Q: What does r2SCAN+rVV10//rev-vdW-DF2 give for the reaction Cu(cyclo[CCHCHCHCH])(P(CH3)3)* → Cu(P(CH3)3)* + cyclo[CCHCHCHCH]* on Al-terminated θ-CuAl2(001) (remark: the same calculation in rev-vdW-DF2 missed its lab check; no saddle, as the path falls straight to the products; the top lies below the separated reactants or products)?
A: The energy of the proposed path's top above the adsorbed reactant is -0.08 eV.

Task: estimate the transition-state theory with Eckart tunneling on ωB97M-V//ωB97X-D3(BJ) result for the gas-phase ligand exchange Ir(acac)(CO)2 + AlH(CH3)2 → IrH(CO)2 + Al(acac)(CH3)2 (acac: acetylacetonate) (remark: not checked against measurements; a lower saddle may exist; overstated, as the saddle lies below the reactants).
Answer: log10 of the reaction probability per collision (100 °C, high-pressure limit) 0.0, log10 of the reaction probability per collision (200 °C, high-pressure limit) -0.4, log10 of the reaction probability per collision (300 °C, high-pressure limit) -1.2 and log10 of the reaction probability per collision (400 °C, high-pressure limit) -1.9

Q: What does DD-PBE0 on HSE06 geometries give for Ti on Hf's site next to Zr on Hf's site in monoclinic HfO2 in P21/c (charge -1, spin 1/2, about C1 symmetry, nucleus: Ti with 7 O at 2.03 to 2.32 Å, part of the defect and with the most spin) (remark: transition-metal guests' couplings missed their lab check; much of the isotropic part may be the PAW potential's error; the orbital term is left out, and may be large)?
A: The isotropic ⁴⁷Ti hyperfine coupling a is 42.4 MHz.

Task: estimate the HSE06 on r2SCAN geometries result for an O atom (bonded to 4 In; 2.23 Å from the defect) at interstitial H (charge -1; as a hydroxyl; nearest metals Ga at 2.3 Å, In at 2.6 Å, In at 2.8 Å, In at 2.8 Å and Ga at 3.0 Å) in amorphous InGaZnO_x (In/Ga/Zn molar ratio 3/1/2) (remark: such values missed their lab check; a learned potential made the glass; it may ionize in a larger cell; metals trap two of the electrons, and in HSE06 such forms are almost never as stable as charge +1).
Answer: quadrupole coupling C_Q of ¹⁷O -2.61 MHz